First-principles data

At the RPBE ΔSCF on r²SCAN+rVV10 geometries level, a surface Ta atom (bonded to 5 N, and to O of the adsorbate; 0.6 Å below the adsorbate-free surface's top heavy atom; one of 2 alike) beside intact adsorbed acetic acid on distorted cubic TaN(100) without adsorbates (coverage 0.65 per nm²) (remark: its lab check passed, but had no case like this; the thin slab distorts; the surface is metastable, as it has a lower form; the slab is probably too thin, so it may be 0.4 eV off; at best metastable, as a reacted form is lower) shows a Ta 4f7/2 chemical shift referenced to the substrate's own Ta 4f7/2 line of -0.11 eV.